aqueous conversion of [Bi(C2H3N3)(OH)(H2O)4]²⁺ (pentagonal pyramidal, singlet, ligand bound by 1 ring N, protonated at ring N) to [Bi(C2H3N3)(OH)(H2O)5]²⁺ (pentagonal bipyramidal, singlet, ligand bound by 1 ring N, protonated at ring N), balanced by liquid water; ligand, in any protonation state: 1,2,4-triazole by LC-ωPBE-D3(BJ)/SMD//B3LYP-D4 with no outer waters (remark: not checked against measurements) → standard free energy change ΔG° at 25 °C 22.5 kJ/mol
gas-phase reaction HfCl(NMe2)3 → HfCl(NMe2)2 + NMe2 by a collision-limit estimate on r²SCAN-D4//PBE0-D3(BJ) (remark: not checked against measurements) → maximum possible log10 k∞ at 200 °C, k∞ in s⁻¹ -21.2, maximum possible log10 k∞ at 300 °C, k∞ in s⁻¹ -14.0, maximum possible log10 k∞ at 400 °C, k∞ in s⁻¹ -8.9